Within GGA-PBE, In3GaAs2Sb2 (space group P-4m2) is found to have a frequency of the lowest Γ-point optical mode (negative values denote imaginary frequencies) of 41.20 1/cm. Within GGA-PBE, yttrium arsenide (YAs) (space group Fm$\bar{3}$m) (lattice fixed to that of YSb) is found to have a N(E) within ~0.2 eV of E$_F$ of 0.086 states/eV per atom, a Hill shear modulus of 32.07 GPa, a Young's modulus E in the Hill approximation of 72.64 GPa, an elastic constant C$_{11}$ of 67.90 GPa, an elastic constant C$_{12}$ of 15.45 GPa and an elastic constant C$_{44}$ of 36.69 GPa. Within rVV10, Ge2Sc2Te5 (space group P-3m1) (+2.4% biaxial strain in the (0001) plane, other dimensions held) (remark: without LO-TO splitting) is found to have a maximum zone-center phonon frequency (no LO-TO splitting) of 213 1/cm. TiNbN$_2$ (space group I4$_1$/amd) was studied in PET-OMAD-S (machine-learned potential), where its V/N equals 9.9 Å^3/atom.